Calculations on [AlF(H2O)5]²⁺ dissolved in water (geometry: octahedral, multiplicity: 1) with ωB97M-V/SMD//B3LYP-D4 with no outer waters yield an Al–F Wiberg bond index of 0.51, a smallest Al–O(water) Wiberg bond index (WBI) of 0.35 and a maximum aluminum–water bond order (Wiberg) of 0.36.